We ran DFT-r2SCAN on the complex formed by Si at the Ga position and a vacant N site in wurtzite GaN (overall spin moment 1 μB when the defect charge is +3, 0 μB when it is +2, metastable arrangement when it is +2) (remark: one charge is never the lowest (negative U); the pair isn't bound at some charges; one charge would lose its carrier to a band; this method missed its lab check) and found that its transition level above valence band (+3/+2) is -0.12 eV and its transition level below conduction band (+3/+2) is 2.49 eV. We ran DFT-r2SCAN on Zn11Y3 (space group Immm) (axes labelled in order of increasing length, a to c) and found that its lattice constant a is 4.322 Å, its lattice constant b is 8.825 Å and its lattice constant c is 12.797 Å. We ran r2SCAN+rVV10 on Gd–Sc co-doped polar o-phase ZrO2 (Pca2_1) with Gd on 3.12% and Sc on 3.12% of cation sites, compensated by vacancies on 1.56% of O sites (fully relaxed, single Zr30GdScO63 SQS) and found that its mean Bader charge of Gd is 2.21 e, its mean Bader charge of Zr is 2.69 e, its mean Bader charge of Sc is 2.10 e and its mean Bader charge of O is -1.35 e. When gaseous Mo(vinyl)F5⁻ (doublet, anion of: pentafluoro(vinyl)molybdenum) is calculated with ωB97X-D3(BJ), the zero-point energy is 1.418 eV. We ran rev-vdW-DF2//r2SCAN+rVV10 on the reaction O-H* + BuCCH → O-(BuCCH·H)* (BuCCH = 1-hexyne) on non-crystalline SiO2 with 4.1 surface OH groups per square nanometer (slab cell with a surface area of 1.45 nm²) (remark: not checked against measurements; one patch of a glass that a learned potential made; the slab has a lower form) and found that its reaction energy (from the separated reactants to the adsorbed products, with the surface annealed) is -1.63 eV. When the complex formed by substitutional B and substitutional In in diamond cubic Si (space group Fd-3m) (energetically preferred configuration in each charge state) is calculated with DFT-r2SCAN (remark: the pair may not be bound), the relaxation volume (charge -2, Fermi level at the valence band top) is -5.9 Å³, the relaxation volume (charge -2, Fermi level at the conduction band bottom) is -0.3 Å³, the slope of the formation energy with tensile biaxial strain in the (001) plane (charge -2, Fermi level at the valence band top) is 45 meV/%, the slope of the formation energy with tensile strain under uniaxial stress along [110] (charge -2, Fermi level at the valence band top, minimum over orientations) is 15 meV/% and the slope of the formation energy with tensile strain under uniaxial stress along [110] (charge -2, Fermi level at the valence band top, maximum over orientations) is 28 meV/%. We ran r2SCAN+rVV10 on the reaction Si-CH3 + H2 → Si-H + CH4 of one molecule with one Si-CH3 bond in organosilicate glass (SiCOH) in porous form (methyl:Si = 2:3, cell formula Si27C18O45H54) (single site chosen for a low-energy product: bond length 1.83 Å, Si under attack with 3 O and 1 C neighbors, departing C with 3 H and 1 Si neighbors and angles to the bond of 110°, 110° and 111°) (remark: the glass is a bond-switching model) and found that its zero-point correction to the energy of the molecule beside the bond before it reacts (relative to the free gas and the empty glass) is 0.12 eV and its zero-point correction to the reaction energy (from the free gas and the empty glass, with the by-product removed to the gas) is 0.17 eV. We ran r2SCAN+SOC on Al2Ta3C (space group P4132) (cell and coordinates from the r²SCAN meta-GGA) and found that its product ρλ of resistivity and mean free path (constant mean free path) is 38.1 ×10⁻¹⁶ Ω m². When the reaction CoCl2* + NH3(g) → CoCl2(NH3)* at the added Co atom (originally bonded to 3 Co) on adatom-bearing Co(0001) (A = 1.31 nm² per surface cell) is calculated with RPBE//r2SCAN+rVV10 (remark: not checked against measurements; a state may be metastable), the reaction energy of the ligand's uptake is -0.54 eV. We ran one-shot HSE06 on r2SCAN+rVV10 orbitals and geometries on a free-standing (110)-cut slab of CaF₂-type CeO2 (Fm-3m) containing 5 cation planes (clean surface) (remark: this method missed its lab check; the k-mesh can miss a band edge) and found that its ionisation energy (from the bulk band edge, mean of both faces) is 6.01 eV. When interstitial Ta in zinc-blende InP (space group F-43m) is calculated with DFT-HSE06 (remark: a lower state may be missing; spin-orbit coupling matters here, and is left out; less sure for a partly filled d or f shell; a charge may not be stable; an unsure finite-size correction; this method missed its lab check), the transition level above valence band (+5/+4) is 0.22 eV and the transition level below conduction band (+5/+4) is 1.20 eV. When the aqueous conversion of [Cu(C4H4O4)(H2O)5] (octahedral, doublet, ligand bound by 1 carboxyl O) to [Cu(C4H4O4)(H2O)2] (square planar, doublet, ligand bound by 2 carboxyl O) (balanced by liquid water; ligand, in any protonation state: succinate) is calculated with PBE0-D3(BJ)/SMD//B3LYP-D4 with no outer waters (remark: not checked against measurements), the standard Gibbs energy change at 25 °C is -7.1 kJ/mol. When interstitially dissolved O at the [1-10] symmetric tilt Σ3 (111) grain boundary in CsCl-type IrAl (solute coverage of one atom per 0.62 nm²) is calculated with RPBE (remark: not checked against measurements; the fracture surfaces are metastable), the Rice-Wang change in the work of separation per solute atom (negative if embrittling) (solute at its most stable site on either fracture surface) is -1.21 eV. When the reaction Ru(tmm)(CO)3 → Ru(tmm)(CO)2* + CO (Ru(tmm)(CO)3 = tricarbonyl(trimethylenemethane)ruthenium) at a full inhibitor layer of (dimethylamino)trimethylsilane (bound by SiMe3(NMe2) + H* → SiC3H9* + C2H7N; 3.4 per nm²), less one molecule per cell, on non-crystalline InGaZnO4 with 6.9 surface OH groups per square nanometer (surface cell area 1.16 nm², p = 10 Pa) is calculated with transition-state theory on HSE06-D3(BJ)//r2SCAN+rVV10 (remark: not checked against measurements; from a constrained structure, not a true saddle; one patch of a glass that a learned potential made; the slab has a lower form; with estimated vibrations), the log10 of the net rate per site in s⁻¹, ignoring competing reactions (150 °C) is -23.7, the log10 of the net rate per site in s⁻¹, ignoring competing reactions (250 °C) is -19.3 and the log10 of the net rate per site in s⁻¹, ignoring competing reactions (350 °C) is -16.3. When dissociative electron ionization of gaseous (MgBr2)2 to MgBr2⁺, neutral MgBr2 and 2 electrons is calculated with r2SCAN-D4//ωB97X-D3(BJ) (remark: not checked against measurements), the thermochemical threshold energy at 0 K is 11.84 eV. When the reaction SiMe3(NEt2) → SiMe3* + NEt2* (SiMe3(NEt2) = (diethylamino)trimethylsilane) on non-crystalline HfO2 with 6.7 surface OH groups per square nanometer (slab cell with a surface area of 1.19 nm²) is calculated with r2SCAN+rVV10 (remark: this method missed its lab check on barriers; one patch of a glass that a learned potential made), the activation barrier (from the adsorbed state) is 1.57 eV and the transition-state energy (relative to the separated reactants) is 0.46 eV. When gas-phase negative ion formation via e⁻ + Co(O)H2 → CoH2⁻ + O is calculated with B2GP-PLYP-D3(BJ)//ωB97X-D3(BJ) (remark: not checked against measurements; the double hybrid and the other functionals disagree; spin-contaminated; a species has a lower, rearranged form; the neutral has a lower form), the thermochemical threshold energy at 0 K is 0.34 eV. We ran r2SCAN + Boltzmann transport with a constant relaxation time on rutile PtO2 (cell and coordinates from the r²SCAN meta-GGA) (remark: this method missed its lab check on Hall coefficients for a constant mean free path; it has a gap, or nearly one, in some functional, so may be no metal; the lattice has imaginary phonons at 295 K in one or more functionals; a component's sign depends on the scattering that is assumed) and found that its ordinary weak-field Hall coefficient at 295 K (negative if electron-like) (field along a) is -19.6 ×10⁻¹⁰ m³/C, its ordinary weak-field Hall coefficient at 295 K (negative if electron-like) (field along c) is -9.64 ×10⁻¹⁰ m³/C and its ordinary weak-field Hall coefficient at 295 K (negative if electron-like) (averaged over directions) is -16.3 ×10⁻¹⁰ m³/C. We ran rev-vdW-DF2 on the reaction Nb(N(CH3)2)5(g) + 2 SiH3N(CH3)2(g) → NbSi2(s) + 7 CH3NCH2(g) + 13/2 H2(g) (remark: this method missed its lab check, putting depositions too far uphill) and found that its electronic reaction energy is 7.50 eV, its reaction free energy with each gas at 1 bar (200 °C) is -0.82 eV, its reaction free energy with each gas at 1 bar (300 °C) is -2.28 eV and its reaction free energy with each gas at 1 bar (400 °C) is -3.74 eV. When the reaction Ru(chd)(CO)3(g) + SiH3CH3(g) → RuSi(s) + chd(g) + 1/6 C6H6(g) + 3 CO(g) + 5/2 H2(g) (chd: 1,3-cyclohexadiene) is calculated with optB88-vdW//rev-vdW-DF2 (remark: this method missed its lab check, putting depositions too far uphill), the electronic reaction energy is 2.36 eV, the reaction free energy with each gas at 1 bar (200 °C) is -0.93 eV, the reaction free energy with each gas at 1 bar (300 °C) is -1.53 eV and the reaction free energy with each gas at 1 bar (400 °C) is -2.13 eV. When Sc3GaC (space group Pm-3m) (r2SCAN structure) is calculated with DFT-r2SCAN (remark: its Fermi surface is small, so slight doping could change this greatly), the ballistic conductance per area (across the (001) plane) is 0.0317 ×10¹⁵ S/m², the ballistic conductance per area (across the (110) plane) is 0.0287 ×10¹⁵ S/m² and the ballistic conductance per area (across the (111) plane) is 0.0293 ×10¹⁵ S/m². When erbium-doped Hf0.5Zr0.5O2 in the polar Pca2_1 phase, Er on 6.25% of cation sites with compensating V_O on 1.56% of O sites (0 GPa, one Hf15Zr15Er2O63 quasirandom supercell, spatially uniform +P to −P switching, tetragonal pathway) is calculated with DFT (LDA) (remark: not checked against measurements), the switching barrier is 39.3 meV per formula unit, the energy of the reversed state relative to the start, with the dopants left in place is 13.0 meV per formula unit and the spontaneous polarization (half the charge switched along c) is 51.6 μC/cm². When Zr3O (space group P6322) (cell and coordinates from the r²SCAN meta-GGA) is calculated with LAK + Boltzmann transport with a constant mean free path (remark: the same calculation in r2SCAN missed its lab check; a component's sign depends on the scattering that is assumed; so anisotropic that a polycrystal's value can lie far from the mean), the ordinary weak-field Hall coefficient at 295 K (negative if electron-like) (field along a) is -2.91 ×10⁻¹⁰ m³/C, the ordinary weak-field Hall coefficient at 295 K (negative if electron-like) (field along c) is 8.76 ×10⁻¹⁰ m³/C and the ordinary weak-field Hall coefficient at 295 K (negative if electron-like) (averaged over directions) is 0.983 ×10⁻¹⁰ m³/C. When SiOC(CH3)(CHC(CH3)(O)) adsorbed on the Ni (111) facet is calculated with rev-vdW-DF2 (remark: this method missed its lab check), the formation energy (against CH4(g), H2O(g), SiH4(g) and H2(g)) is 3.04 eV.